Computed values

## TiNbB4 (space group Pmma), 2 + 2 superlattice
r2SCAN+SOC results
V/N: 8.9 Å³ per atom